Calculated properties

crystal	symmetry	method	per-atom electron population of the occupied La(5d) states	band center ε_5d − E_F of occupied La states [eV]	per-atom electron population of the occupied La(4f) states	band center ε_4f − E_F of occupied La states [eV]	per-atom electron population of the occupied Pd(4d) states	band center ε_4d − E_F of occupied Pd states [eV]
La2Pd4GaSb3	P-4m2, No. 115	r²SCAN	2.1	-2.38	0.2	-1.73	9.3	-3.49